According to rev-vdW-DF2, barium aluminum telluride (Ba2AlTe4) (P21/m, monoclinic) has an enthalpy of formation of -1.24 eV/atom. At the HSE level, zinc oxide (P42/mnm, tetragonal) (+2.4% uniaxial deformation along [001], cell otherwise fixed) shows a calculated E_g of 2.34 eV. In experiments on unstrained ZnO (P63mc), the band gap is 3.2 eV (bulk). At the MS1 level, ordered CdS0.5Se0.5 (R3m, rhombohedral) (under biaxial strain of -1.5% in the (0001) plane) shows a calculated direct band gap of 1.067 eV. According to vdW-DF-cx, silicon ditelluride (Ibam, orthorhombic) (under biaxial strain of +0.75% in the (001) plane) has an energy difference ΔE with respect to the unstrained lattice of 0.437 meV/atom and an avg. in-plane stress (+ = tension) of 0.289 GPa. At the GGA-PBEsol level, magnesium tin nitride (I-42d, tetragonal) shows a K_0 of 129 GPa. At the PET-OMat-S (machine-learned potential) level, lanthanum scandium silicide (LaSc2Si3) (P4/mmm, tetragonal) shows a frequency of the lowest Γ-point optical mode (negative values denote imaginary frequencies) of 30.85 1/cm. According to GGA-PBEsol, rubidium potassium cadmium telluride (RbKCdTe2) (I-4m2, tetragonal) has a K_0 of 16 GPa. At the r²SCAN level, ordered Ga0.25Al0.75N (P3m1, trigonal) (uniaxially strained by +0.75% along [0001]) shows an average lateral strain of -0.141 %.